{"formula": "monoclinic AsAl2BN4", "sg": "Pm", "xc": "PET-OMat-S (machine-learned potential)", "remark": "without LO-TO splitting", "highest-frequency Γ mode without LO–TO splitting [cm^-1]": 1004}
{"formula": "trigonal copper indium oxide (CuInO2)", "sg": "P3m1", "case": "+2% uniaxial strain along [0001]", "xc": "PET-OMAD-S (machine-learned potential)", "elastic strain energy [meV atom⁻¹]": 1.402, "σ (uniaxial, tension positive) [GPa]": 1.628}